DFT results

## magnesium vanadium oxide Mg3V2O5 [Immm]
r2SCAN+U results
computed Eg: 2.3 eV